[HSE06 (partly with r2SCAN force constants) + T-matrix and Boltzmann transport] BN [F-43m, no. 216], H replacing N (H_N), q = -2, H relaxed off-site to a vacancy–interstitial-like geometry, no electron–phonon scattering, defect density 1e20 cm⁻³ (remark: the same calculation in r2SCAN missed its lab check on dopants that give free carriers; the defect's scattering is probably a little low; from a small supercell, whose images affect the defect strongly): relative reduction in κph (300 K) = 58 %, 300 K thermal resistivity rise due to defects = 1.5 m K/kW
[HSE06 (partly with r2SCAN force constants) + T-matrix and Boltzmann transport] GaN, Mo replacing Ga (Mo_Ga), 1 × 10^20 defects per cm^3, each with charge +1 and 2 unpaired electrons, no scattering by free carriers, mean over crystal directions (remark: the same calculation in r2SCAN missed its lab check on dopants that give free carriers; the defect's scattering is probably a little low; leaves out scattering by the defect's spin or reorientation; from a small supercell, whose images affect the defect strongly): relative reduction in κph (300 K) = 40 %, 300 K thermal resistivity rise due to defects = 2.8 m K/kW
[r2SCAN + T-matrix and Boltzmann transport] zinc-blende GaP [F-43m], Mg on Ga's site, charge -1, no free-carrier scattering, 1e20 defects/cm³ (remark: this method missed its lab check on dopants that give free carriers; the defect's scattering is probably a little low): relative reduction in κph (300 K) = 43 %, 300 K thermal resistivity rise due to defects = 7.1 m K/kW
[PBEsol (partly with r2SCAN force constants) + T-matrix and Boltzmann transport] β-Si3N4 [P63/m], Na on Si's site, charge -3, no free-carrier scattering, 1e20 defects/cm³, averaged over directions (remark: the same calculation in r2SCAN missed its lab check on dopants that give free carriers; the defect's scattering is probably a little low; this method makes the pure crystal's conductivity far too high; a defect's relative effect may be much too large): relative reduction in κph (300 K) = 69 %
[HSE06 (partly with r2SCAN force constants) + T-matrix and Boltzmann transport] 4H-SiC [P6_3mc, no. 186], Te replacing C (Te_C), 1×10²⁰ cm⁻³ neutral defects on carbon k sites in 4H, averaged over crystal directions (remark: the same calculation in r2SCAN missed its lab check; from a small supercell, whose images affect the defect strongly): relative reduction in κph (300 K) = 70 %, 300 K thermal resistivity rise due to defects = 5.0 m K/kW
[r2SCAN + T-matrix and Boltzmann transport] alpha-Al2O3, Sn replacing Al (Sn_Al), charge state -1, free-carrier scattering neglected, defect concentration 1 × 10²⁰ cm⁻³, directionally averaged (remark: this method missed its lab check on dopants that give free carriers; the defect's scattering is probably a little low; may not be converged in the phonon mesh): relative reduction in κph (300 K) = 33 %, 300 K thermal resistivity rise due to defects = 12 m K/kW
[PBEsol (partly with r2SCAN force constants) + T-matrix and Boltzmann transport] ZnO, Na replacing Zn (Na_Zn), charge state -1, free-carrier scattering neglected, defect concentration 1 × 10²⁰ cm⁻³, directionally averaged (remark: the same calculation in r2SCAN missed its lab check on dopants that give free carriers; the defect's scattering is probably a little low): relative reduction in κph (300 K) = 17 %, 300 K thermal resistivity rise due to defects = 4.3 m K/kW
[r2SCAN + T-matrix and Boltzmann transport] ZnInGaO4 [R3m, no. 160], Al replacing In (Al_In), direction-averaged, ordered cell, neutral charge state, n_def = 1×10^20 cm^-3 (remark: this method missed its lab check; the real, disordered material conducts heat much less well; probably a little high, from the phonon mesh): relative reduction in κph (300 K) = 7.6 %, 300 K thermal resistivity rise due to defects = 3.3 m K/kW
[HSE06 (partly with r2SCAN force constants) + T-matrix and Boltzmann transport] zinc-blende BP, F replacing P (F_P), charge state 0, optimized geometry with off-center F, 1E20 defects/cc (remark: the same calculation in r2SCAN missed its lab check; from a small supercell, whose images affect the defect strongly): relative reduction in κph (300 K) = 74 %, 300 K thermal resistivity rise due to defects = 5.2 m K/kW
[HSE06 (partly with r2SCAN force constants) + T-matrix and Boltzmann transport] baddeleyite-type HfO2, oxygen monovacancy (V_O), threefold-coordinated O site, +2 charge state, free-carrier scattering neglected, defect concentration 1×10²⁰ cm⁻³, directionally averaged (remark: the same calculation in r2SCAN missed its lab check on dopants that give free carriers; the defect's scattering is probably a little low; the host's anharmonic force constants fit less well than usual; a lower structure may have been missed; this charge state may not be the stable one): relative reduction in κph (300 K) = 18 %, 300 K thermal resistivity rise due to defects = 17 m K/kW
[HSE06 (partly with r2SCAN force constants) + T-matrix and Boltzmann transport] MgO, As replacing O (As_O), defect charge +1, spin moment 2 μB, concentration 1·10²⁰ cm⁻³, neglecting scattering by free electrons and holes (remark: the same calculation in r2SCAN missed its lab check on dopants that give free carriers; the defect's scattering is probably a little low; leaves out scattering by the defect's spin or reorientation): relative reduction in κph (300 K) = 37 %, 300 K thermal resistivity rise due to defects = 11 m K/kW
[HSE06 (partly with r2SCAN force constants) + T-matrix and Boltzmann transport] C [Fd-3m, no. 227], substitutional B atom (B_C), charge state -1, free-carrier scattering neglected, defect concentration 1 × 10²⁰ cm⁻³ (remark: the same calculation in r2SCAN missed its lab check on dopants that give free carriers): relative reduction in κph (300 K) = 12 %, 300 K thermal resistivity rise due to defects = 0.054 m K/kW